Computed values

Pb$_{2}$CdO$_{2}$Cl$_{2}$ [C2/m] | r²SCAN+rVV10 | magnetic moment 0.0 μB/atom
GdCu$_{2}$ [P6/mmm] | r2SCAN meta-GGA | volume 19 Å³/atom
NiAl$_{15}$Ge$_{16}$O$_{48}$ [C2] | r2SCAN meta-GGA | density 4.26 g/cm³ | energy above competing phases 49 meV/atom | cohesive energy 5.60 eV/atom
(0 1 3)-oriented BaIn$_{2}$ surface [Imma] | r2SCAN meta-GGA | surface energy 0.6 J/m2
HP3-SiS$_{2}$ | G₀W₀@r²SCAN | calculated excess of the least direct gap over the band gap by G0W0 with spin-orbit coupling 0.13 eV
(2 0 1)-oriented Hf$_{5}$MoSi$_{4}$ surface [P4/m] | r2SCAN meta-GGA (remark: on (201), O next to Hf, H to Si) | energy of H2O's fragments side by side in r2SCAN -2.34 eV
KNaS$_{3}$ [Cmc2$_{1}$] | r²SCAN+rVV10 | density 2.13 g/cm³ | energy above competing phases 13 meV/atom | cohesive energy 3.15 eV/atom
CuZn$_{2}$InSe$_{4}$ [I$\bar{4}$2m] | r²SCAN+rVV10 | density-of-states mass of the electrons 0.09 mₑ | density-of-states mass of the holes 1.71 mₑ | electrons' least distance to the next band, among the states near their edge 1.66 eV | electron mass in the lightest direction 0.09 mₑ | electron mass in the heaviest direction 0.11 mₑ | distance from the electrons' edge to the other spin's 0.00 eV